Computed values

clean Si(100)-p(2×2) surface with asymmetric dimers, surface Si atom (bonded to 3 Si, and to N of the adsorbate; 0.3 Å below the adsorbate-free surface's top heavy atom; one of 2 alike) beside intact adsorbed Ta(NMe2)5, coverage 0.85 per nm² / r2SCAN ΔSCF on r2SCAN+rVV10 geometries (remark: its lab check passed, but had no case like this; partly dissociated, with a bond stretched by over 18%; at best metastable, as a reacted form is lower) / EB(Si 2p3/2) (adsorbate-free surface E_vac = 0, calibrated to one experimental line): 104.96 eV / Si 2p3/2 binding energy shift relative to the substrate peak: 0.71 eV / initial-state part of BE(Si 2p3/2) − BE(substrate Si 2p3/2): 0.63 eV / final-state relaxation term in BE(Si 2p3/2) − BE(substrate Si 2p3/2): 0.08 eV